DFT results

According to DFT-PBEsol, PdPtSi2 (Pmn2_1, #31) (+1.5% uniaxial strain parallel to [010]) has a DOS within ~0.2 eV of EF of 0.236 states/eV per atom, an E(ε) − E(0) of 1.785 meV/atom and a uniaxial normal stress (compression negative) of 2.598 GPa.